monoclinic CuNi$_2$Zr$_2$ [No. 15]
functional: EAM (force field)
lowest optical phonon at the zone centre (negative if imaginary): 66.15 cm⁻¹

rhombohedral Ru$_4$Ti$_3$Mg [No. 166]
functional: SevenNet-0 (machine-learned potential)
lowest optical phonon at the zone centre (negative if imaginary): 85.57 cm⁻¹

Hg3PbTe4 [P-43m]
functional: WC
lowest optical phonon at the zone centre (negative if imaginary): 18.68 cm⁻¹

rhombohedral Nb$_5$TiC$_3$ [No. 146]
functional: PET-OMat-S (machine-learned potential)
lowest optical phonon at the zone centre (negative if imaginary): 165.2 cm⁻¹

hexagonal SiHBr$_3$ [No. 173], P = 4 GPa
functional: rVV10
lowest optical phonon at the zone centre (negative if imaginary): 58.75 cm⁻¹

tetragonal PdLaAs [No. 109]
functional: GGA-PBEsol
lowest optical phonon at the zone centre (negative if imaginary): 48.40 cm⁻¹

Ga4Al3N3As4 [Imm2]
functional: SevenNet-0 (machine-learned potential)
lowest optical phonon at the zone centre (negative if imaginary): 45.53 cm⁻¹

tetragonal Ni$_3$Pt$_4$Mn [No. 139]
functional: PET-OMat-S (machine-learned potential)
lowest optical phonon at the zone centre (negative if imaginary): 76.30 cm⁻¹

tetragonal Pt$_2$ScY [No. 123]
functional: PET-OMAD-S (machine-learned potential)
lowest optical phonon at the zone centre (negative if imaginary): 69.94 cm⁻¹

monoclinic CdCa$_2$O$_2$I$_2$ [No. 12]
functional: SevenNet-0 (machine-learned potential)
lowest optical phonon at the zone centre (negative if imaginary): 37.67 cm⁻¹

BaEr2CuO5 [Immm]
functional: PET-OMat-S (machine-learned potential)
lowest optical phonon at the zone centre (negative if imaginary): 43.77 cm⁻¹

tetragonal Pd$_3$MnHf$_4$ [No. 123]
functional: GGA-PBEsol
lowest optical phonon at the zone centre (negative if imaginary): 43.08 cm⁻¹

orthorhombic GaHf$_4$V$_3$ [No. 47]
functional: r²SCAN
remark: doubtful
lowest optical phonon at the zone centre (negative if imaginary): 47.03 cm⁻¹

cubic Zn$_4$As [No. 221]
functional: PET-OMAD-S (machine-learned potential)
lowest optical phonon at the zone centre (negative if imaginary): -97.34 cm⁻¹

L10 NiFe, P = 2 GPa
functional: r²SCAN
lowest optical phonon at the zone centre (negative if imaginary): 213.5 cm⁻¹

tetragonal NpSbS [No. 129]
functional: PET-OMat-S (machine-learned potential)
lowest optical phonon at the zone centre (negative if imaginary): 61.16 cm⁻¹

tetragonal AlCd$_2$CuTe$_4$ [No. 121]
functional: r²SCAN
lowest optical phonon at the zone centre (negative if imaginary): 46.22 cm⁻¹

hexagonal AgHF$_2$ [No. 194]
functional: SevenNet-0 (machine-learned potential)
lowest optical phonon at the zone centre (negative if imaginary): 25.74 cm⁻¹

orthorhombic NbTi$_5$HfSc [No. 38]
functional: MACE-MPA-0 (machine-learned potential)
lowest optical phonon at the zone centre (negative if imaginary): 55.86 cm⁻¹

ZnRhTe [F-43m]
functional: SOGGA
lowest optical phonon at the zone centre (negative if imaginary): 146.4 cm⁻¹

hexagonal SnAgZr [No. 189]
functional: HSE
lowest optical phonon at the zone centre (negative if imaginary): -61.62 cm⁻¹

tetragonal CS$_2$ [No. 136], P = 1.5 GPa
functional: r2SCAN+D3(BJ)
lowest optical phonon at the zone centre (negative if imaginary): 76.11 cm⁻¹

SnClF3 [Cmcm], at 4 GPa
functional: r2SCAN+D3(BJ)
lowest optical phonon at the zone centre (negative if imaginary): 55.43 cm⁻¹

C3H5N3O8 [Cmc21], at 8 GPa
functional: r2SCAN+D3(BJ)
lowest optical phonon at the zone centre (negative if imaginary): 41.50 cm⁻¹